DFT results

crystal  method  remark  share of linked metal-oxygen polyhedra that share a corner [%]  share of linked metal-oxygen polyhedra that share an edge [%]  share of linked metal-oxygen polyhedra that share a face [%]
amorphous ternary In-W-O oxide, In:W = 5:1 by atom count  r2SCAN  a learned potential made the glass; not checked against measurements  69  30  1
amorphous In-Zn oxide (In:Zn = 5:1)  r2SCAN  a learned potential made the glass  70  29  1